First-principles data

Nb [Im-3m], substitutional Mo on the Nb site at the 1/2⟨111⟩ screw dislocation, Burgers vector 1/2⟨111⟩, line along ⟨111⟩, one defect per 8.5 Å of line by DFT (PBEsol) => distance between Mo and its closest neighboring atom in the bulk 2.79 Å, Lowdin charge of Mo, bulk 0.09 e
an extra Mo atom in amorphous GeS2, charge +4, mean over cells' lowest sites by r2SCAN meta-GGA (remark: this method missed its lab check; a learned potential made the glass; the guest binds to a flaw of the glass in some cells) => distance between Mo and the closest atom 2.12 Å